Computed values

triclinic C₁₆H₁₂FIO₃S (P1̄) / r²SCAN+rVV10 / C–H nearest-neighbor distance: 1.08 Å / C–F nearest-neighbor distance: 1.34 Å / C–O nearest-neighbor distance: 1.36 Å / distance between nearest carbon atoms: 1.37 Å / O–S nearest-neighbor distance: 1.44 Å / C–I nearest-neighbor distance: 2.11 Å